Simulation summary

DFT (PBEsol) predicts that Zn5NiV4O16 in C2/m has a Poisson's ratio (Hill average) of 0.323, a longitudinal speed of sound in a polycrystal of 6.381 km/s, a transverse speed of sound in a polycrystal of 3.266 km/s and an elastic Debye temperature of 491.4 K. PET-OMAD-S (machine-learned potential) predicts that half-Heusler MgCuSb in F-43m has a Poisson's ratio (Hill average) of 0.272, a longitudinal speed of sound in a polycrystal of 4.438 km/s, a transverse speed of sound in a polycrystal of 2.484 km/s and an elastic Debye temperature of 305.9 K. HSE06 hybrid DFT gives TaMn4Os in F-43m a Poisson's ratio (Hill average) of 0.318, a longitudinal speed of sound in a polycrystal of 5.908 km/s, a transverse speed of sound in a polycrystal of 3.052 km/s and an elastic Debye temperature of 443.9 K. PET-MAD-S 1.6 (machine-learned potential) predicts that Ta3Pt in Pm-3n has a Poisson's ratio (Hill average) of 0.407, a longitudinal speed of sound in a polycrystal of 3.585 km/s, a transverse speed of sound in a polycrystal of 1.422 km/s and an elastic Debye temperature of 186.2 K.